Calculations on thallium telluride (Tl2Te5) in C2/m, monoclinic with DFT-r2SCAN yield a computed E_gap of 0.00 eV. Calculations on CO2 in P42/mnm, tetragonal (started as P42/mnm) with rVV10 yield a computed E_gap of 6.22 eV. With DFT-PBEsol, we obtain for the Mn-Pd-Fe compound Mn2PdFe9 in P4/mmm, tetragonal an enthalpy of formation of 0.10 eV/atom. Calculations on Pb2Mg2SSe3 in P4mm (at 3 GPa) with DFT-HSE06 yield an average volume per atom of 23.4 Å³ per atom.